Computed values

[RPBE//rev-vdW-DF2] decomposition of surface-bound Mo(cyclo-CCHCHCHCHCH)(C6H6) to adsorbed Mo(C6H6) and adsorbed cyclo-CCHCHCHCHCH on molybdenum (111) (remark: this method puts whole depositions too far uphill): surface reaction energy ΔE, each adsorbate in its own cell = -0.56 eV
[rev-vdW-DF2] decomposition of surface-bound SiHOC(CH3)(CHC(CH3)(O)) to adsorbed acetylacetonate and adsorbed SiH on ruthenium (0001), acac: acetylacetonate (remark: not checked against measurements): surface reaction energy ΔE, each adsorbate in its own cell = -0.05 eV